DFT results

r2SCAN+rVV10 run on Si0.5Ge0.5(100) slab with one Si-bound OH and one Ge-bound H per dimer, alternating between the two sides of the row, Cl atom (bonded to H and 3 F) of intact adsorbed ClF3, coverage 0.82 per nm² (remark: one random arrangement of the alloy; at best metastable, as a reacted form is lower) finished: chlorine–hydrogen bond length = 1.61 Å, shortest Cl–F bond = 1.79 Å, max. Cl-F bond distance = 1.81 Å, height relative to the topmost heavy atom of the surface before adsorption = 1.4 Å